Relaxed structures from a DFT study of Si on Ge's site in Ge4Se3S (P-1)

They can include metastable forms and reference structures, such as a clean host or a free molecule. Learned potentials proposed many of the starting structures, and made any amorphous part.

A periodic cell (Ge31S8Se24Si), relaxed in r2SCAN+rVV10:
64
Lattice="-11.7588 0.0165 -0.0215 3.5389 -2.9523 -10.8487 -3.7098 -11.5476 0.0072" pbc="T T T"
Si -11.779 -13.402 -9.48
Ge -5.869 -13.428 -9.544
Ge -9.307 -10.592 -9.458
Ge -6.957 -7.665 -9.548
Ge -1.074 -7.658 -9.537
Ge -4.524 -4.794 -9.471
Ge -3.439 -10.567 -9.441
Ge 1.387 -4.815 -9.443
Se -8.363 -13.804 -9.252
Se -7.045 -5.134 -9.26
Se -2.41 -13.811 -9.202
Se -0.076 -10.992 -9.208
Se -5.957 -10.9 -9.222
Se -9.457 -8.054 -9.242
Se -3.571 -8.035 -9.222
Se -1.14 -5.131 -9.228
S -8.869 -10.922 -7.08
S -2.993 -10.921 -7.06
S -9.943 -5.152 -7.091
S -4.072 -5.138 -7.088
Se -7.626 -2.211 -7.101
Se -6.539 -7.992 -7.035
Se -0.654 -8.013 -7.028
Se -1.731 -2.222 -7.041
Ge -8.81 -13.333 -6.751
Ge -7.562 -4.757 -6.77
Ge -2.934 -13.331 -6.696
Ge -6.484 -10.53 -6.725
Ge -0.612 -10.544 -6.707
Ge -9.894 -7.569 -6.739
Ge -4.023 -7.551 -6.724
Ge -1.687 -4.759 -6.736
Ge -10.248 -9.72 -4.135
Ge -4.361 -9.735 -4.133
Ge -7.913 -6.922 -4.148
Ge -2.032 -6.941 -4.136
Ge 0.427 -3.956 -4.121
Ge -5.443 -3.949 -4.139
Ge -3.108 -1.152 -4.138
Ge -9.007 -1.135 -4.132
Se -11.273 -6.483 -3.856
Se -10.193 -12.262 -3.846
Se -4.306 -12.266 -3.815
S -1.982 -9.35 -3.777
S -7.861 -9.336 -3.807
Se -5.393 -6.49 -3.845
S -8.945 -3.55 -3.812
S -3.057 -3.568 -3.802
Se -11.85 -3.564 -1.653
Se -10.768 -9.356 -1.645
Se -4.884 -9.362 -1.641
Se -2.477 -6.457 -1.637
Se -8.356 -6.447 -1.649
Se -5.97 -3.58 -1.644
Se -9.444 -0.664 -1.635
Se -3.559 -0.674 -1.642
Ge -13.301 -9.683 -1.4
Ge -7.405 -9.686 -1.429
Ge -8.491 -3.913 -1.436
Ge -2.606 -3.922 -1.424
Ge -10.854 -6.828 -1.349
Ge -4.972 -6.836 -1.336
Ge -6.055 -1.051 -1.343
Ge -0.18 -1.038 -1.282

A periodic cell (Ge31S8Se24Si, charge +2), relaxed in r2SCAN+rVV10:
64
Lattice="-11.7588 0.0165 -0.0215 3.5389 -2.9523 -10.8487 -3.7098 -11.5476 0.0072" pbc="T T T"
Ge -5.966 -13.392 -9.611
Ge -1.093 -7.666 -9.576
Ge -3.488 -10.54 -9.508
Ge -7.007 -7.641 -9.547
Ge -4.579 -4.771 -9.475
Ge -9.289 -10.618 -9.394
Ge 1.405 -4.849 -9.406
Se -3.604 -8.012 -9.279
Se -1.125 -5.14 -9.265
Se -8.478 -13.773 -9.231
Se -2.39 -13.839 -9.214
Si -11.813 -13.409 -9.217
Se -0.062 -11.052 -9.208
Se -6.015 -10.872 -9.249
Se -9.496 -8.079 -9.226
Se -7.1 -5.089 -9.197
S -3.028 -10.909 -7.107
Se -0.682 -8.018 -7.058
S -9.984 -5.174 -7.057
S -4.078 -5.129 -7.099
Se -1.758 -2.212 -7.098
S -8.883 -10.916 -7.024
Se -6.544 -7.966 -7.039
Se -7.644 -2.22 -6.93
Ge -4.022 -7.543 -6.775
Ge -1.698 -4.754 -6.775
Ge -8.787 -13.326 -6.697
Ge -2.994 -13.297 -6.674
Ge -6.488 -10.513 -6.74
Ge -0.669 -10.536 -6.671
Ge -9.925 -7.598 -6.709
Ge -7.603 -4.817 -6.685
Ge -4.333 -9.732 -4.156
Ge -2.007 -6.943 -4.154
Ge -10.226 -9.717 -4.116
Ge -7.9 -6.916 -4.123
Ge -11.296 -3.952 -4.138
Ge -5.411 -3.938 -4.136
Ge -8.986 -1.144 -4.092
Ge -3.092 -1.144 -4.145
Se -4.275 -12.286 -3.86
Se -11.25 -6.506 -3.86
Se -5.37 -6.491 -3.888
Se -10.177 -12.264 -3.832
S -1.945 -9.362 -3.793
S -7.834 -9.336 -3.825
S -8.915 -3.567 -3.792
S -3.018 -3.559 -3.826
Se -4.86 -9.346 -1.669
Se -10.753 -9.353 -1.619
Se -8.31 -6.471 -1.618
Se -2.444 -6.462 -1.646
Se -11.83 -3.565 -1.642
Se -5.92 -3.597 -1.645
Se -9.402 -0.683 -1.602
Se -3.494 -0.68 -1.649
Ge -7.372 -9.691 -1.461
Ge -2.588 -3.927 -1.459
Ge -13.284 -9.692 -1.428
Ge -10.821 -6.82 -1.354
Ge -4.94 -6.821 -1.401
Ge -8.446 -3.93 -1.415
Ge -5.991 -1.063 -1.335
Ge -0.151 -1.046 -1.345

A periodic cell (Ge31S8Se24Si, charge +1, atomic moments summing to 0.7 μB), relaxed in r2SCAN+rVV10 with forces of up to 0.13 eV/Å left:
64
Lattice="-11.7588 0.0165 -0.0215 3.5389 -2.9523 -10.8487 -3.7098 -11.5476 0.0072" pbc="T T T"
Ge -5.923 -13.398 -9.603
Ge -6.99 -7.656 -9.56
Ge -1.088 -7.662 -9.569
Ge -3.47 -10.542 -9.488
Ge -4.555 -4.774 -9.479
Ge -9.29 -10.61 -9.418
Ge 1.405 -4.845 -9.416
Si -11.807 -13.413 -9.301
Se -3.594 -8.015 -9.254
Se -8.423 -13.78 -9.23
Se -2.405 -13.842 -9.199
Se -0.058 -11.033 -9.198
Se -5.989 -10.879 -9.234
Se -9.481 -8.073 -9.226
Se -7.074 -5.114 -9.213
Se -1.126 -5.138 -9.239
S -3.014 -10.917 -7.09
Se -0.664 -8.026 -7.054
S -9.96 -5.176 -7.066
S -4.073 -5.13 -7.1
Se -1.734 -2.213 -7.09
S -8.871 -10.924 -7.045
Se -6.534 -7.968 -7.048
Se -7.613 -2.227 -6.992
Ge -1.693 -4.751 -6.753
Ge -8.773 -13.334 -6.705
Ge -2.964 -13.31 -6.669
Ge -6.483 -10.509 -6.731
Ge -0.65 -10.545 -6.682
Ge -9.909 -7.597 -6.716
Ge -4.016 -7.541 -6.749
Ge -7.579 -4.805 -6.713
Ge -10.235 -9.729 -4.133
Ge -4.347 -9.731 -4.144
Ge -7.906 -6.92 -4.143
Ge -2.021 -6.938 -4.147
Ge -11.307 -3.949 -4.145
Ge -5.424 -3.947 -4.136
Ge -8.998 -1.144 -4.121
Ge -3.107 -1.145 -4.137
Se -11.263 -6.496 -3.854
Se -5.383 -6.494 -3.863
Se -10.19 -12.272 -3.833
Se -4.298 -12.276 -3.836
S -1.964 -9.351 -3.783
S -7.847 -9.338 -3.814
S -8.927 -3.561 -3.797
S -3.037 -3.559 -3.811
Se -4.877 -9.343 -1.661
Se -11.841 -3.558 -1.654
Se -10.764 -9.348 -1.637
Se -8.332 -6.464 -1.638
Se -2.462 -6.456 -1.648
Se -5.943 -3.59 -1.646
Se -9.419 -0.673 -1.628
Se -3.523 -0.677 -1.643
Ge -13.292 -9.689 -1.416
Ge -7.388 -9.689 -1.445
Ge -4.957 -6.82 -1.365
Ge -8.465 -3.928 -1.42
Ge -2.598 -3.922 -1.439
Ge -10.839 -6.819 -1.348
Ge -6.018 -1.062 -1.333
Ge -0.16 -1.039 -1.317

A periodic cell (Ge31S8Se24Si), relaxed in r2SCAN+rVV10:
64
Lattice="-11.7588 0.0165 -0.0215 3.5389 -2.9523 -10.8487 -3.7098 -11.5476 0.0072" pbc="T T T"
Ge -11.749 -13.422 -9.524
Ge -5.868 -13.429 -9.533
Ge -3.432 -10.561 -9.463
Ge -1.087 -7.663 -9.542
Ge -6.954 -7.648 -9.545
Ge -9.314 -10.565 -9.424
Ge -4.526 -4.784 -9.445
Ge 1.358 -4.819 -9.431
Se -8.364 -13.798 -9.212
Se -2.484 -13.83 -9.21
Se -5.943 -10.905 -9.211
Se -0.081 -10.907 -9.159
Se -9.45 -8.034 -9.231
Se -3.58 -8.033 -9.223
Se -7.044 -5.121 -9.23
Se -1.161 -5.142 -9.208
S -2.887 -10.908 -7.08
S -9.958 -5.155 -7.075
S -4.072 -5.135 -7.067
S -8.862 -10.908 -7.049
Se -0.661 -8.09 -7.032
Se -6.544 -7.988 -7.031
Se -7.628 -2.219 -7.023
Se -1.717 -2.215 -7.029
Si -0.64 -10.529 -6.79
Ge -8.819 -13.326 -6.706
Ge -2.898 -13.347 -6.713
Ge -6.482 -10.526 -6.718
Ge -9.895 -7.576 -6.733
Ge -4.025 -7.548 -6.717
Ge -7.57 -4.757 -6.733
Ge -1.686 -4.752 -6.718
Ge -10.26 -9.736 -4.194
Ge -7.916 -6.931 -4.151
Ge -8.992 -1.13 -4.195
Ge -4.361 -9.72 -4.116
Ge -2.039 -6.929 -4.124
Ge 0.436 -3.956 -4.128
Ge -5.448 -3.95 -4.14
Ge -3.114 -1.151 -4.141
Se -10.193 -12.262 -3.857
Se -11.281 -6.479 -3.853
Se -4.307 -12.259 -3.831
S -7.858 -9.341 -3.812
S -1.979 -9.338 -3.779
Se -5.396 -6.489 -3.843
S -8.943 -3.559 -3.815
S -3.061 -3.566 -3.8
Se -10.771 -9.355 -1.674
Se -8.359 -6.45 -1.652
Se -11.855 -3.564 -1.657
Se -9.441 -0.66 -1.672
Se -4.895 -9.354 -1.624
Se -2.48 -6.448 -1.625
Se -5.978 -3.574 -1.648
Se -3.572 -0.672 -1.642
Ge -13.285 -9.679 -1.427
Ge -7.42 -9.682 -1.438
Ge -8.498 -3.912 -1.443
Ge -2.615 -3.911 -1.422
Ge -10.852 -6.835 -1.349
Ge -4.977 -6.826 -1.336
Ge -0.172 -1.052 -1.329
Ge -6.07 -1.043 -1.349

A periodic cell (Ge31S8Se24Si), relaxed in r2SCAN+rVV10:
64
Lattice="-11.7588 0.0165 -0.0215 3.5389 -2.9523 -10.8487 -3.7098 -11.5476 0.0072" pbc="T T T"
Ge -11.755 -13.422 -9.55
Ge -5.863 -13.441 -9.522
Ge -6.955 -7.657 -9.532
Ge -1.069 -7.664 -9.514
Ge -9.324 -10.57 -9.445
Ge -3.423 -10.588 -9.417
Ge -4.519 -4.8 -9.44
Ge 1.355 -4.79 -9.435
Se -8.364 -13.814 -9.24
Se -2.486 -13.813 -9.195
Se -5.947 -10.91 -9.225
Se -0.077 -10.916 -9.199
Se -3.565 -8.05 -9.219
Se -9.451 -8.035 -9.231
Se -7.042 -5.126 -9.244
Se -1.165 -5.131 -9.222
S -8.871 -10.922 -7.067
S -9.95 -5.136 -7.083
S -4.072 -5.147 -7.067
S -2.972 -10.93 -7.034
Se -6.535 -7.997 -7.026
Se -0.654 -8.004 -7.009
Se -7.629 -2.214 -7.049
Se -1.736 -2.217 -7.025
Ge -7.567 -4.75 -6.754
Ge -8.82 -13.337 -6.738
Ge -2.901 -13.332 -6.657
Ge -12.353 -10.545 -6.698
Ge -6.486 -10.538 -6.733
Ge -4.015 -7.561 -6.724
Ge -9.905 -7.549 -6.734
Ge -1.685 -4.749 -6.731
Ge -10.27 -9.72 -4.159
Ge -4.36 -9.73 -4.151
Ge -7.913 -6.932 -4.167
Ge -3.122 -1.161 -4.155
Ge -2.035 -6.921 -4.147
Ge -5.44 -3.959 -4.142
Ge 0.416 -3.928 -4.133
Si -8.973 -1.185 -4.097
Se -4.321 -12.275 -3.852
Se -11.27 -6.458 -3.86
Se -10.275 -12.281 -3.838
S -7.88 -9.346 -3.813
S -1.975 -9.335 -3.808
Se -5.394 -6.496 -3.839
S -3.055 -3.573 -3.796
S -8.941 -3.459 -3.794
Se -4.894 -9.37 -1.656
Se -10.771 -9.341 -1.666
Se -8.362 -6.433 -1.668
Se -11.853 -3.568 -1.661
Se -9.438 -0.676 -1.729
Se -3.583 -0.671 -1.656
Se -2.477 -6.456 -1.64
Se -5.965 -3.583 -1.641
Ge -13.288 -9.684 -1.457
Ge -7.417 -9.687 -1.433
Ge -10.854 -6.81 -1.351
Ge -8.478 -3.905 -1.407
Ge -2.614 -3.925 -1.413
Ge -0.181 -1.058 -1.353
Ge -4.973 -6.843 -1.329
Ge -6.07 -1.055 -1.324

A periodic cell (Ge71S18Se54Si), relaxed in r2SCAN+rVV10:
144
Lattice="7.2487 8.5952 -10.8559 7.1351 8.7137 10.8612 10.3895 -8.62 10.8881" pbc="T T T"
S 5.512 6.387 -7.053
Se 7.838 9.319 -7.008
Ge 7.899 6.768 -6.733
Ge 7.564 4.627 -4.122
Ge 10.031 7.586 -4.113
Se 10.091 5.035 -3.838
S 12.417 7.965 -3.787
Se 4.699 2.186 -1.634
Se 10.583 2.16 -1.619
Se 7.123 5.087 -1.632
Se 13.008 5.06 -1.609
Se 9.508 7.935 -1.618
Se 11.901 10.842 -1.633
Ge 8.056 1.84 -1.415
Ge 13.936 1.824 -1.404
Ge 2.171 1.854 -1.432
Ge 6.989 7.622 -1.389
Ge 12.855 7.604 -1.414
Ge 11.749 13.387 -1.433
Ge 4.612 4.721 -1.348
Ge 10.497 4.694 -1.333
Ge 9.403 10.468 -1.326
Ge 11.949 1.045 1.384
Ge 17.815 1.042 1.377
Ge 6.06 1.054 1.358
Ge 8.502 3.912 1.449
Ge 10.858 6.827 1.363
Ge 16.739 6.81 1.386
Ge 13.297 9.686 1.446
Ge 15.651 12.595 1.362
Ge 14.393 3.898 1.476
Se 3.549 0.693 1.633
Se 9.432 0.684 1.648
Se 5.975 3.588 1.643
Se 8.346 6.458 1.641
Se 10.77 9.362 1.648
Se 13.14 12.23 1.638
Se 15.562 15.129 1.642
Se 15.31 0.681 1.675
Se 11.863 3.579 1.667
Se 17.728 3.571 1.681
Se 14.229 6.445 1.661
Se 16.647 9.349 1.658
S 4.134 -2.215 3.811
S 10.013 -2.227 3.821
S 8.933 3.55 3.818
S 3.053 3.557 3.807
S 7.846 9.331 3.803
S 13.73 9.326 3.817
Se 6.463 0.714 3.862
Se 12.344 0.706 3.883
S 14.823 3.539 3.853
Se 5.382 6.492 3.856
Se 11.262 6.489 3.867
Se 17.145 6.479 3.885
Se 10.177 12.264 3.858
Se 16.057 12.258 3.866
Ge 6.52 -1.838 4.14
Ge 3.114 1.132 4.124
Ge 8.993 1.123 4.141
Ge 5.438 3.937 4.13
Ge 7.909 6.905 4.131
Ge 13.79 6.904 4.149
Ge 10.233 9.712 4.136
Ge 16.117 9.704 4.147
Ge 12.706 12.676 4.13
Ge 12.398 -1.84 4.154
Ge 14.894 1.123 4.2
Ge 11.317 3.936 4.152
Ge 17.204 3.907 4.198
Ge 19.667 6.89 4.151
Ge 8.659 -1.017 6.748
Ge 5.1 1.794 6.735
Ge 10.978 1.79 6.744
Ge 7.564 4.77 6.737
Ge 13.452 4.757 6.733
Ge 9.892 7.577 6.743
Ge 15.779 7.571 6.75
Ge 12.369 10.546 6.742
Ge 6.194 -3.981 6.753
Ge 12.072 -3.977 6.76
Ge 14.529 -0.989 6.761
Si 16.888 1.744 6.837
Ge 19.305 4.748 6.761
Ge 21.65 7.548 6.761
Ge 18.255 10.528 6.754
Se 8.72 -3.568 7.03
Se 14.605 -3.548 7.035
Se 7.622 2.215 7.018
Se 13.503 2.202 7.013
Se 12.421 7.992 7.016
Se 18.308 7.974 7.033
S 11.046 -0.635 7.078
S 16.928 -0.545 7.118
Se 19.311 2.174 7.056
S 15.838 5.149 7.066
S 21.698 5.118 7.084
S 9.95 5.151 7.066
S 14.756 10.921 7.074
S 20.64 10.904 7.085
Se 9.214 -6.443 9.248
Se 8.13 -0.661 9.238
Se 14.001 -0.662 9.247
Se 10.542 2.241 9.239
Se 16.432 2.225 9.209
Se 7.027 5.117 9.224
Se 12.915 5.11 9.226
Se 18.79 5.1 9.249
Se 9.459 8.021 9.234
Se 15.339 8.011 9.244
Se 11.637 -3.539 9.256
Se 21.223 7.993 9.258
Ge 10.389 4.785 9.434
Ge 16.264 4.777 9.428
Ge 9.125 -3.908 9.536
Ge 11.473 -0.995 9.451
Ge 8.034 1.874 9.523
Ge 13.912 1.87 9.512
Ge 12.827 7.644 9.517
Ge 18.711 7.637 9.539
Ge 6.945 7.654 9.511
Ge 15.365 -1.791 12.242
Ge 14.28 3.993 12.23
Ge 20.164 3.989 12.244
Ge 12.999 -4.7 12.324
Ge 11.922 1.083 12.31
Ge 17.809 1.074 12.322
Ge 10.84 6.864 12.3
Ge 16.717 6.855 12.313
Ge 22.598 6.858 12.327
Se 12.854 -2.153 12.517
Se 15.282 0.747 12.513
Se 11.768 3.628 12.504
Se 17.651 3.617 12.509
Se 14.19 6.527 12.512
Se 20.072 6.522 12.529
S 12.361 0.719 14.678
Se 14.69 3.65 14.733
Ge 14.748 1.098 15.002
Ge 11.335 4.074 14.998
Ge 17.217 4.063 15.003
Ge 16.878 1.925 17.618
Se 16.931 -0.63 17.894
S 19.266 2.309 17.945

A periodic cell (Ge31S8Se24Si), relaxed in HSE06:
64
Lattice="-11.7588 0.0165 -0.0215 3.5389 -2.9523 -10.8487 -3.7098 -11.5476 0.0072" pbc="T T T"
Ge -11.763 -13.413 -9.543
Ge -5.869 -13.43 -9.511
Ge -1.077 -7.653 -9.509
Ge -6.964 -7.65 -9.527
Ge -9.331 -10.567 -9.447
Ge -3.427 -10.588 -9.414
Ge -4.521 -4.798 -9.443
Ge 1.353 -4.785 -9.436
Se -8.369 -13.816 -9.232
Se -2.49 -13.811 -9.192
Se -5.952 -10.899 -9.221
Se -0.085 -10.908 -9.2
Se -3.571 -8.053 -9.213
Se -9.457 -8.035 -9.23
Se -7.042 -5.119 -9.244
Se -1.165 -5.12 -9.22
S -8.864 -10.921 -7.082
S -9.952 -5.136 -7.092
S -4.077 -5.144 -7.078
S -2.971 -10.924 -7.04
Se -6.537 -7.991 -7.029
Se -0.658 -7.993 -7.012
Se -7.631 -2.211 -7.05
Se -1.748 -2.221 -7.022
Ge -7.574 -4.748 -6.762
Ge -8.822 -13.328 -6.742
Ge -2.912 -13.321 -6.665
Ge -12.356 -10.536 -6.708
Ge -6.485 -10.536 -6.738
Ge -4.019 -7.55 -6.728
Ge -9.906 -7.541 -6.74
Ge -1.694 -4.753 -6.736
Ge -7.907 -6.94 -4.161
Ge -3.12 -1.172 -4.151
Ge -10.268 -9.724 -4.146
Ge -4.356 -9.732 -4.144
Ge -2.028 -6.929 -4.14
Ge -5.439 -3.965 -4.136
Ge 0.421 -3.928 -4.126
Si -8.972 -1.192 -4.087
Se -4.319 -12.279 -3.856
Se -11.264 -6.457 -3.859
Se -10.272 -12.285 -3.829
S -7.881 -9.347 -3.802
S -1.978 -9.336 -3.802
Se -5.388 -6.504 -3.838
S -3.061 -3.578 -3.788
S -8.942 -3.466 -3.779
Se -10.771 -9.352 -1.662
Se -4.891 -9.378 -1.656
Se -8.354 -6.43 -1.671
Se -11.846 -3.578 -1.662
Se -9.433 -0.675 -1.723
Se -3.575 -0.67 -1.664
Se -2.471 -6.456 -1.642
Se -5.956 -3.593 -1.645
Ge -13.287 -9.684 -1.463
Ge -7.413 -9.69 -1.433
Ge -10.846 -6.821 -1.359
Ge -8.467 -3.908 -1.406
Ge -2.609 -3.927 -1.417
Ge -0.174 -1.067 -1.366
Ge -4.964 -6.853 -1.337
Ge -6.059 -1.069 -1.333

A periodic cell (Ge31S8Se24Si), relaxed in DD-RSH-CAM:
64
Lattice="-11.7588 0.0165 -0.0215 3.5389 -2.9523 -10.8487 -3.7098 -11.5476 0.0072" pbc="T T T"
Ge -11.763 -13.415 -9.552
Ge -5.869 -13.432 -9.521
Ge -9.328 -10.57 -9.45
Ge -6.964 -7.652 -9.538
Ge -1.078 -7.656 -9.52
Ge -3.424 -10.59 -9.418
Ge -4.518 -4.8 -9.446
Ge 1.355 -4.787 -9.44
Se -8.371 -13.815 -9.232
Se -2.493 -13.81 -9.19
Se -5.953 -10.899 -9.222
Se -0.086 -10.908 -9.2
Se -3.574 -8.052 -9.213
Se -9.459 -8.034 -9.229
Se -7.043 -5.119 -9.245
Se -1.167 -5.121 -9.221
S -8.865 -10.92 -7.078
S -9.953 -5.135 -7.088
S -4.077 -5.143 -7.074
S -2.972 -10.923 -7.036
Se -6.541 -7.987 -7.028
Se -0.662 -7.991 -7.012
Se -7.636 -2.207 -7.048
Se -1.75 -2.217 -7.022
Ge -7.574 -4.748 -6.754
Ge -8.823 -13.328 -6.731
Ge -2.912 -13.321 -6.653
Ge -12.357 -10.535 -6.7
Ge -6.486 -10.535 -6.73
Ge -9.906 -7.541 -6.729
Ge -4.019 -7.55 -6.717
Ge -1.694 -4.752 -6.728
Ge -10.267 -9.725 -4.154
Ge -4.356 -9.732 -4.152
Ge -7.907 -6.941 -4.172
Ge -2.028 -6.93 -4.151
Ge -3.119 -1.173 -4.162
Ge -5.439 -3.965 -4.145
Ge 0.422 -3.929 -4.134
Si -8.97 -1.194 -4.095
Se -4.314 -12.282 -3.856
Se -11.26 -6.461 -3.859
Se -10.268 -12.288 -3.831
S -7.879 -9.348 -3.806
S -1.976 -9.337 -3.806
Se -5.384 -6.507 -3.838
S -3.06 -3.578 -3.792
S -8.942 -3.467 -3.785
Se -10.77 -9.352 -1.662
Se -4.89 -9.378 -1.655
Se -8.352 -6.43 -1.673
Se -11.846 -3.578 -1.661
Se -9.432 -0.674 -1.727
Se -3.572 -0.671 -1.665
Se -2.468 -6.457 -1.643
Se -5.955 -3.593 -1.644
Ge -13.29 -9.681 -1.458
Ge -7.415 -9.688 -1.429
Ge -8.471 -3.905 -1.403
Ge -2.612 -3.925 -1.414
Ge -0.175 -1.065 -1.355
Ge -4.964 -6.851 -1.326
Ge -10.846 -6.819 -1.349
Ge -6.059 -1.066 -1.324
